{"compound": "LiHgSBr", "space_group": "P3m1", "method": "DFT-PBEsol", "remark": "without LO-TO splitting", "highest Γ-point phonon frequency [cm^-1]": 331}
{"compound": "Cs2PdF6", "space_group": "P-3m1", "method": "DFT (LDA)", "computed direct gap Eg,dir [eV]": 2.177}
{"compound": "In₃As₂", "space_group": "P3̄m1", "method": "PBEsol+D3", "density of states within about 0.2 eV of the Fermi energy [states/eV per atom]": 0.342}
{"compound": "HfRuN", "space_group": "P4/nmm", "method": "DFT-HSE06", "computed energy gap [eV]": 0.00}
{"compound": "CsRbNaP", "space_group": "P63mc", "method": "DFT (LDA)", "remark": "doubtful", "direction-averaged hole mass mh (harmonic mean) [m0]": 2.946}
{"compound": "Ag₃BiSe₄", "space_group": "C2/m", "method": "DFT-PBEsol", "cell length a [angstrom]": 10.95, "lattice constant b [angstrom]": 7.879, "cell parameter along the c axis [angstrom]": 4.119, "density ρ [g/cc]": 7.933, "avg. NN distance rNN [angstrom]": 2.659, "β (conventional cell) [°]": 90.49}
{"compound": "TiMoSi", "space_group": "Fmmm", "system": "cell parameters taken from ZrMoSi", "method": "r2SCAN+SOC", "density of states within about 0.2 eV of the Fermi energy [states/eV per atom]": 0.927}
{"compound": "LaAlSeS", "space_group": "Pm", "method": "DFT-PBEsol", "remark": "doubtful: the cell and its end members may not have kept one structure", "mixing enthalpy with respect to P21/m LaAlSe₂ and P21/m LaAlS₂ [meV per atom]": 16.73}
{"compound": "TiV3C2", "space_group": "P3m1", "method": "DFT-HSE06", "computed energy gap [eV]": 0.00}
{"compound": "Sc₂YAlO₆", "space_group": "R3̄", "method": "PET-OMAD-S (machine-learned potential)", "remark": "without LO-TO splitting", "highest Γ-point phonon frequency [cm^-1]": 646}
{"compound": "TiSnGe₂O₈", "space_group": "Imm2", "method": "DFT-PBEsol", "E_form [eV atom⁻¹]": -2.04}
{"compound": "In₄N₃Sb", "space_group": "Pmm2", "method": "DFT-PBEsol", "remark": "without LO-TO splitting", "highest Γ-point phonon frequency [cm^-1]": 544}
{"compound": "CaSiSeO₆", "space_group": "P312", "system": "cell parameters taken from CaGeSeO₆", "method": "r2SCAN+rVV10", "computed direct gap Eg,dir [eV]": 3.517}
{"compound": "InAlO₃", "space_group": "Pmn2₁", "method": "HSE06+BSE", "EB of the lowest-lying direct exciton [eV]": 0.870, "lowest bright exciton energy [eV]": 2.361}
{"compound": "BaCaMg₆La₄", "space_group": "I4/mmm", "method": "DFT-HSE06", "computed energy gap [eV]": 0.00}
{"compound": "NiRh₂", "space_group": "I4/mmm", "method": "DFT-HSE06", "density of states within about 0.2 eV of the Fermi energy [states/eV per atom]": 0.854, "⟨vF⟩ [10⁵ m/s]": 5.619, "arithmetic mean of the Voigt and Reuss shear moduli [GPa]": 140.0, "Young's modulus E in the Hill approximation [GPa]": 356.5, "elastic stiffness c11 [GPa]": 447.6, "elastic stiffness c12 [GPa]": 144.8}
{"compound": "BaRhCoP2", "space_group": "I-4m2", "method": "WC", "atomic volume [Å3/atom]": 18.4}
{"compound": "TiAuGa", "space_group": "F-43m", "system": "-2.4% biaxial strain in the (001) plane", "method": "DFT-PBEsol", "computed energy gap [eV]": 0.59}
{"compound": "arsenopyrite-type RuSbS", "method": "PET-OMAD-S (machine-learned potential)", "arithmetic mean of the Voigt and Reuss shear moduli [GPa]": 90.90, "Young's modulus E in the Hill approximation [GPa]": 224.2, "Voigt-Reuss-Hill Poisson ratio ν_VRH": 0.233, "longitudinal sound velocity vl (polycrystalline) [km/s]": 5.782, "transverse elastic wave velocity in the polycrystal [km/s]": 3.411, "θD from the mean sound velocity [K]": 428.9}
{"compound": "In₄GaAs₅", "space_group": "Imm2", "method": "DFT-r2SCAN", "cell length a [angstrom]": 4.255, "lattice constant b [angstrom]": 21.30, "cell parameter along the c axis [angstrom]": 6.019, "density ρ [g/cc]": 5.502, "avg. NN distance rNN [angstrom]": 2.569}
{"compound": "RbK₅P₂", "space_group": "P3m1", "system": "ε_biax = -1.5% in the (0001) plane", "method": "Hartree-Fock", "computed energy gap [eV]": 5.21}
{"compound": "Ca₆HfSe₅S₃", "space_group": "Fmm2", "method": "AK13", "orientationally averaged electronic relative permittivity εr,∞": 4.436, "polarization-averaged long-wavelength refractive index": 2.106}
{"compound": "VIr₃", "space_group": "Pm3̄m", "system": "+3% axial strain in the [001] direction", "method": "rSCAN", "density of states within about 0.2 eV of the Fermi energy [states/eV per atom]": 0.504, "⟨vF⟩ [10⁵ m/s]": 5.051}
{"compound": "RbClF", "space_group": "I4/mmm", "method": "PET-MAD-S 1.6 (machine-learned potential)", "lowest zone-centre optic mode frequency (negative when imaginary) [cm^-1]": 44.70}
{"compound": "In₂O₃", "space_group": "C2/m", "method": "DFT-PBEsol", "computed direct gap Eg,dir [eV]": 0.934, "observed": "In2O3 (cubic, Ia-3): band gap 2.8 eV (direct)"}
{"compound": "In3AlAs2Sb2", "space_group": "Pmm2", "system": "+3% uniaxial strain along [010], other dimensions held", "method": "DFT-r2SCAN", "lowest zone-centre optic mode frequency (negative when imaginary) [cm^-1]": 40.42}
{"compound": "BaIr₂BAs", "space_group": "I4mm", "method": "DFT-HSE06", "E_form [eV atom⁻¹]": -0.70}
{"compound": "A15 V₃Sb", "method": "DFT-HSE06", "computed energy gap [eV]": 0.00, "observed": "band gap 0 eV (A15, a metal, no gap)"}
{"compound": "HfNb₂Au₉", "space_group": "P3̄m1", "method": "DFT-HSE06", "remark": "doubtful: a missing or small moment may come from starting with too little spin, or none", "E_form [eV atom⁻¹]": 0.16}
{"compound": "Cs₂SrH₄", "space_group": "I4/mmm", "method": "vdW-DF2", "lowest zone-centre optic mode frequency (negative when imaginary) [cm^-1]": 43.46}
{"compound": "MgSe₂", "space_group": "Pnnm", "method": "DFT-PBEsol", "cell length a [angstrom]": 5.207, "lattice constant b [angstrom]": 6.442, "cell parameter along the c axis [angstrom]": 4.076, "density ρ [g/cc]": 4.427, "avg. NN distance rNN [angstrom]": 2.486, "shortest Mg–X distance (X any atom) [angstrom]": 2.690}
{"compound": "TaNi₆Cd", "space_group": "P4/mmm", "method": "N12", "computed energy gap [eV]": 0.00}